formula  symmetry  functional  density of states within about 0.2 eV of the Fermi energy [states/eV per atom]
CaPd2Zn2  No. 139  r2SCAN+SOC  0.324